{"compound": "ordered InAs0.4Sb0.6", "space_group": "Cm, no. 8", "method": "PBEsol", "atomic volume [Å3/atom]": 32.0}